According to DFT (r2SCAN), BaCa3Ti4O12 (space group P4/mmm, #123) has a cell volume per atom of 12 Å³ per atom.